Computed values

1. gas-phase reaction Ag(iPr-amd) → Ag + iPr-amd, iPr-amd: N,N'-diisopropylacetamidinato: PBE0-D3(BJ) shortest Ag-N bond to the ligand that leaves, measured in the reactant before dissociation 2.246 Å, longest Ag-N bond length to the leaving ligand in the reactant 2.257 Å, Wiberg-Mayer bond order to the leaving group (total) 0.66, total Bader charge of the departing ligand in the reactant complex -0.54 e, De (frozen fragment geometries) 214 kJ mol⁻¹